Computed values

DSH+SOC run on rhombohedral Cd₂HgZnS₄ (R3m, No. 160), +3% [1-100] uniaxial strain finished: calculated min. direct gap = 1.865 eV
r2SCAN run on cubic ReGa (P2₁3, No. 198) finished: ρ_calc = 14.56 g/cc, average nearest-neighbor distance = 2.451 Å, a-axis length = 4.887 Å, Ga-site bond length averaged over the 13 nearest neighbours = 2.804 Å
PBEsol+DMFT run on tetragonal Co₂Pt₈ZnCd (I4/mmm, No. 139), under an applied pressure of 5 GPa finished: largest lasting magnetic moment of any d shell in the paramagnetic regime = 1.611 μ_B, largest instantaneous d-shell magnetic moment = 1.945 μ_B, QP mass enhancement = 2.872
rVV10 run on trigonal ZrMoSe₃Te (P3m1, No. 156), under an applied pressure of 1 GPa (remark: without LO-TO splitting) finished: highest Γ-point phonon frequency = 309 cm-1
LDA run on tetragonal LaFeMnSi₂ (I-4m2, No. 119) finished: electronic DOS in a window of about ±0.2 eV centered on the Fermi energy = 0.764 states/eV per atom, degree of spin polarisation around E_F = -22.90 %, highest spin magnetic moment among all atomic sites = 2.295 μ_B
r2SCAN run on monoclinic CdMg₃S₂Te₂ (Pm, No. 6), (001) in-plane biaxial strain of -0.75% finished: total (electronic + ionic) dielectric constant = 7.8
optB88-vdW run on W2Al (I4/mcm) finished: enthalpy of formation = 0.19 eV per atom
evGW0@r2SCAN run on cubic Ba₂AuBi (Fm-3m, No. 225) finished: calculated band gap = 0.92 eV
PBEsol run on Y4ZrNbZn6 (C2/m) finished: lowest q = 0 optical phonon frequency ν_opt (minus sign if imaginary) = 54.94 cm-1
r2SCAN run on moissanite-6H (silicon carbide) finished: a-axis length = 3.078 Å, c-axis lattice parameter = 15.11 Å, ρ_calc = 3.222 g/cc, average nearest-neighbor distance = 1.885 Å, shortest Si–neighbor distance in the first coordination shell = 1.884 Å, first-shell Si bond distance (max.) = 1.894 Å; vs lab value: a = 3.081, c = 15.117 Å (6H), density = 3.217 g/cm³ (6H, X-ray)
rMS-RPBEl run on trigonal PdCuNiSn₂ (P3m1, No. 156) finished: enthalpy of formation = -0.23 eV per atom
HSEsol run on orthorhombic HfNb₂WN₄ (Pmm2, No. 25) finished: calculated band gap = 0.00 eV
TM run on monoclinic La₃Y₂LuSb₃Bi₃ (Cm, No. 8) (remark: doubtful: it includes the strain energy of another functional's geometry) finished: enthalpy of formation = -1.09 eV per atom
N12 run on tetragonal MgAl₂Te₄ (I-4, No. 82) finished: second-order elastic constant C13 = 23.58 GPa, second-order elastic constant C33 = 42.25 GPa, second-order elastic constant C44 = 23.39 GPa, ν (Hill average) = 0.262, v_L (polycrystal) = 3.341 km/s, S-wave velocity of the polycrystalline material = 1.897 km/s
PBEsol run on rhombohedral Cd₄Zn₃S₆Se (R3m, No. 160), under an applied pressure of 3 GPa (remark: without LO-TO splitting) finished: highest Γ-point phonon frequency = 350 cm-1
PBEsol run on ilmenite-type lithium niobate, shear strain of +3% between the [1-100] and [11-20] directions finished: lowest q = 0 optical phonon frequency ν_opt (minus sign if imaginary) = 167.2 cm-1
MGGAC run on GaAs (gallium arsenide), (110) in-plane biaxial strain of +1% finished: calculated min. direct gap = 1.841 eV; vs lab value: unstrained GaAs (F-43m): band gap = 1.42 eV (300 K, bulk)
HSE06+D3(BJ) run on trigonal ZrSSe (P-3m1, No. 164), in the PtSSe lattice (remark: doubtful: it relaxed to a cell whose proportions differ from the given one's by over 8%) finished: calculated band gap = 0.00 eV; vs lab value: ZrSSe (P-3m1): band gap = 1.46 eV (single crystal, n-type, approximate)
PBEsol run on BaSr3Zn2 (P4mm), -1% uniaxial strain along [001] finished: average volume per atom = 36.3 A^3/atom
PET-OMat-S (machine-learned potential) run on VMoC (P31m) finished: second-order elastic constant C44 = 145.3 GPa, ν (Hill average) = 0.292, v_L (polycrystal) = 7.615 km/s, S-wave velocity of the polycrystalline material = 4.128 km/s, Debye temperature Θ_D from the average sound velocity = 603.0 K
LDA run on rutile tin dioxide (P4₂/mnm, No. 136), under an applied pressure of 10 GPa finished: hole effective mass (harmonic mean over directions) = 1.290 m₀
HSE06 run on trigonal Pb₅S₄Te (P3m1, No. 156) finished: calculated band gap = 1.25 eV
HSE06 run on TaNb2W2Mo (Cmmm) finished: electronic DOS in a window of about ±0.2 eV centered on the Fermi energy = 0.606 states/eV per atom
r2SCAN run on trigonal Al₆As₅N (P31m, No. 157) finished: average volume per atom = 20.1 A^3/atom
r2SCAN run on tetragonal Zr₄Te₃Se (I4mm, No. 107) finished: average volume per atom = 25.5 A^3/atom
HSE06+D3(BJ) run on monoclinic La₄Te₃SeS₂ (Pm, No. 6) finished: enthalpy of formation = -1.94 eV per atom
HSE06 run on rutile GeO2 (P42/mnm), -2.25% biaxial strain in the (110) plane finished: calculated band gap = 4.36 eV; vs lab value: unstrained GeO2 (rutile, P42/mnm): band gap = 4.68 eV
PBEsol run on Zr3MoAu2 (P4/mmm) finished: bulk modulus K = 152 GPa
LDA run on trigonal NbMoSe₃Te (P3m1, No. 156), (0001) in-plane biaxial strain of -1% finished: electronic DOS in a window of about ±0.2 eV centered on the Fermi energy = 0.518 states/eV per atom
BEEF-vdW run on trigonal HfSeTe (P3m1, No. 156), under an applied pressure of 3 GPa finished: electronic DOS in a window of about ±0.2 eV centered on the Fermi energy = 0.246 states/eV per atom
HSE06+D3(BJ) run on monoclinic Zr₂TeSe₃Cl₄ (Cm, No. 8) finished: calculated band gap = 1.56 eV
HSE06 run on orthorhombic Al₂BAs₃ (Imm2, No. 44), ε_biax = +1% in the (100) plane, all other strains zero finished: calculated min. direct gap = 1.774 eV, E_strain = 2.882 meV/atom, half-trace of the in-plane stress tensor (compression negative) = 2.338 GPa